- CdSnAs0.75P1.25 in I-42d, random substitutional alloy: r²SCAN+rVV10 mixing energy 3.1 meV atom⁻¹, interaction parameter of mixing Ω_mix 0.027 eV per shared site, volumetric mass density 5.17 g/cm³, unit-cell volume increase over the Vegard value -0.1 %
- PdSe0.25S0.75 in P4_2/m, random substitutional alloy: r2SCAN formation energy from the elements -0.44 eV/atom
- Ga2SbSe4 in P4/nnc, interstitial H atom (H_i): r²SCAN+rVV10 with HSE06 band edges (+1/0) defect level above the top of the valence band 1.07 eV, (+1/0) defect level below the bottom of the conduction band 1.41 eV, (0/−1) defect level above the top of the valence band 1.72 eV, (0/−1) defect level below the bottom of the conduction band 0.76 eV
- Bi10Mo3O24 in C2, Bi vacancy (VBi), 4c position, (x, y, z) = (0.24, 0.48, 0.81): HSE06 (remark: further charges may be stable) (+1/−3) defect level above the top of the valence band 1.69 eV, (+1/−3) defect level below the bottom of the conduction band 2.13 eV